Ir replacing Ga in cubic gallium(III) phosphide (spin magnetic moments of 1 and 0 μB in charge states +1 and 0, respectively) was studied in DD-r2SCAN (remark: the spin is unsure), where its transition level ε(+1/0) measured from the VBM equals 0.72 eV and its transition level ε(+1/0) measured down from the CBM equals 1.64 eV.
Within PBEsol ΔSCF on r2SCAN+rVV10 geometries, a surface Al atom (bonded to 3 N and F; 1.8 Å below the adsorbate-free surface's top heavy atom) beside reacted SiH2Cl2 (split into ClH2Si (on Al and F) and Cl (on Al)) on AlN(0001) with 3/4 ML of F (1 ML = one per top-layer Al atom) (areal coverage of 1.00 per square nanometer) (remark: its lab check passed, but had no case like this; the slab has an unscreened polarization field; the slab's own field lowers the top's lines by roughly 0.55 eV against the substrate's; other products may be lower) is found to have an Al 2p3/2 CLS relative to the substrate component of 0.81 eV.